First-principles data

- ordered Mg₀.₅Zn₀.₅O (space group R3̄m, no. 166): PBEsol+D3(BJ) volume 9.3 Å³/atom
- Mg1 S3 Se2 Zn4 (space group R3m, no. 160), biaxial ε∥ = -2.4%, (0001) plane: vdW-DF-cx volume 21.4 Å³/atom
- Cd1 Mn1 Te2 (space group R3m, no. 160): DFT-PBEsol (remark: not the ground state) volume 32.3 Å³/atom
- Al1 In1 Zn1 (space group P4mm, no. 99): DFT-PBEsol volume 19.8 Å³/atom
- K2 Nb1 O6 Ta1 (space group P4mm, no. 99), biaxial ε∥ = -2%, (001) plane: DFT (r2SCAN) volume 12.7 Å³/atom
- In1 Pb1 Sr1 (space group Pnma, no. 62): PBE+D3(BJ) volume 31.8 Å³/atom
- ScInN2 (space group P3m1): DFT-PBE volume 15.3 Å³/atom
- Cu6 Nb1 Ta1 Te8 (space group P4̄2m, no. 111), biaxial ε∥ = +1.6%, (110) plane: DFT-PBEsol volume 25.7 Å³/atom